First-principles data

We ran PBEsol on NiTi₃Co₄ (No. 229) and found that its elastic modulus C44 is 108.0 GPa, its maximum spin magnetic moment on a single atom is 0.269 Bohr magnetons and its ν (Hill average) is 0.376.

When Si5C3Ge2 (I-4m2) (-0.8% biaxial strain in the (001) plane) is calculated with HSE06, the calculated band-gap energy is 0.00 eV.

When WNb (No. 227) (uniaxially strained by -1% along [001]) is calculated with HSE06, the minimum optical phonon frequency ω_min at the Γ point (imaginary modes negative) is 175.1 cm^-1.

When GaCuSTe (No. 24) is calculated with vdW-DF3-opt2, the formation energy from the elements is -0.39 eV per atom.